First-principles data

Within r²SCAN, an In atom (bonded to 4 O and 1 H; to 5 O without the defect; 1.84 Å from the defect) at an O vacancy holding two H (charge 0; as two H on metals; the missing O was bonded to 2 In, 1 Ga and 1 Zn; nearest metals In at 2.1 Å, Zn at 2.2 Å, Ga at 2.3 Å, In at 2.6 Å and Zn at 3.0 Å) in InGaZnO4 with an amorphous structure (remark: such values missed their lab check, which had only other elements; a learned potential made the glass) is found to have a C_Q(¹¹⁵In) of -255 MHz and an EFG asymmetry parameter η of 0.50.